Calculated properties

According to DFT (PBEsol), InVO4 (I41/a) has a heat of formation of -2.1 eV/atom.
At the HSE06 hybrid DFT level, monoclinic Ga₃Al₂BAs₆ (C2) shows a heat of formation of -0.4 eV/atom.
At the optB88-vdW level, triclinic ordered SrPt₄Sb₂.₅P₃.₅ (P1) (remark: doubtful: it includes the strain energy of another functional's geometry) shows a heat of formation of -0.6 eV/atom.
At the DFT (PBEsol) level, cubic ordered In₀.₂₅Ga₀.₇₅P (Pm3̄m) shows a heat of formation of 0.0 eV/atom.
At the vdW-DF2 level, Fe7Co2 (P-3m1) (remark: doubtful: it includes the strain energy of another functional's geometry) shows a heat of formation of 0.0 eV/atom.
At the r2SCAN+rVV10 level, a two-dimensional (2D) nanosheet of monoclinic CaSn₂Br₆ (C2/m) (1 layer) shows a heat of formation of -1.4 eV/atom.
According to PET-OMat-S (machine-learned potential), orthorhombic Fe₂CoPtB₂ (Fmm2) has a heat of formation of -0.2 eV/atom.
According to PET-OMAD-S (machine-learned potential), orthorhombic RuPd₅GeSi₂ (Amm2) has a heat of formation of -0.6 eV/atom.
At the DFT (PBEsol) level, tetragonal K₂MgSnTe₄ (I4̄2m) shows a heat of formation of -0.7 eV/atom.
At the DFT-LDA level, MgPb6S7 (C2/m) (remark: doubtful: it includes the strain energy of another functional's geometry) shows a heat of formation of -0.7 eV/atom.
According to DFT-LDA, a two-dimensional (2D) nanosheet of rhombohedral SnAs (tin monoarsenide) (R3m) (1 layer) has a heat of formation of 0.1 eV/atom.
According to PET-MAD-S 1.6 (machine-learned potential), rhombohedral CsRb₂Ag₃BiSb (R3m) has a heat of formation of -0.4 eV/atom.
According to AM05, monoclinic CsMgTlTe₂ (C2/m) (remark: doubtful: it includes the strain energy of another functional's geometry) has a heat of formation of -0.8 eV/atom.
According to r2SCAN meta-GGA, tetragonal Au₃Ag₅ (I4̄m2) has a heat of formation of -0.1 eV/atom.
According to r2SCAN+SOC, hexagonal HfCuGa (P6̄2m) has a heat of formation of -0.4 eV/atom.
At the r2SCAN meta-GGA level, hexagonal CoIn₆Bi₂ (P6̄2m) shows a heat of formation of 0.1 eV/atom.